At the rev-vdW-DF2 level, free-standing GaTe monolayer with S at the Te site shows a charge state with the lowest formation energy at midgap EF of 0.00 e.
At the HSE06 level, 1T-HfS2 (monolayer, free-standing), defect: Li adatom shows a charge state with the lowest formation energy at midgap EF of 1 e, a maximum stable defect charge q_max of 1 e and a minimum stable defect charge q_min of 0.00 e.
At the rev-vdW-DF2 level, (CH2)_Te in free-standing monolayer 2H-MoTe2 shows a charge state with the lowest formation energy at midgap EF of 0.00 e.
At the rev-vdW-DF2 level, Zn_ad on free-standing ML 2H-WSe2 shows a charge state with the lowest formation energy at midgap EF of 0.00 e.
According to rev-vdW-DF2, free-standing GaSe monolayer with Sb at the Se site has a charge state with the lowest formation energy at midgap EF of -1 e.
At the r2SCAN+rVV10 level, arsenic atom replacing tin in a free-standing 1T-SnSe2 monolayer shows a charge state with the lowest formation energy at midgap EF of 0.00 e.
According to r2SCAN+rVV10, intralayer H interstitial in free-standing monolayer 1T-PtS2 has a charge state with the lowest formation energy at midgap EF of 0.00 e.
At the r2SCAN+rVV10 level, substitutional Fe on the B site (Fe_B) in freestanding monolayer h-BN shows a charge state with the lowest formation energy at midgap EF of 0.00 e.